First-principles data

polar o-ZrO$_{2}$ co-doped with cation-site Al (6.25%) and anion-site Cl (3.12%), stress-free, one Zr$_{30}$Al$_{2}$O$_{62}$Cl$_{2}$ SQS, monodomain, 1 = long axis, 3 = polarization direction with fluorite as the nonpolar reference by DFT-PBEsol (remark: not checked against measurements) -> piezoelectric constant d33,f of a clamped film (along c) -5.62 pm/V
Lu-substituted polar orthorhombic HfO$_{2}$ with Lu on 6.25% of cation sites and 1.56% of the O sites vacant to compensate it, single-domain (111) epitaxial film at 0% in-plane biaxial strain, single Hf$_{30}$Lu$_{2}$O$_{63}$ SQS, 1 ∥ long axis, 3 ∥ polarization defined relative to the fluorite phase by DFT-PBEsol (remark: not checked against measurements) -> piezoelectric constant d33,f of a clamped film (along its normal) -1.48 pm/V
wurtzite ZnO alloyed with Ca at 25% of the cation sites, (0001) film, equibiaxial strain -2%, one SQS realization (Zn$_{36}$Ca$_{12}$O$_{48}$), single polarization domain by DFT (LDA) (remark: the same calculation in r2SCAN+rVV10 missed its lab check) -> piezoelectric constant d33,f of a clamped film (along its normal) 7.70 pm/V
polar orthorhombic HfO$_{2}$ (space group Pca2_1) with 6.25% of the cations replaced by Al and 3.12% by W, stress-free, one Hf$_{29}$Al$_{2}$WO$_{64}$ SQS, monodomain, 1 = long axis, 3 = polarization direction with fluorite as the nonpolar reference by DFT-r2SCAN (remark: not checked against measurements) -> piezoelectric constant d33,f of a clamped film (along c) -5.90 pm/V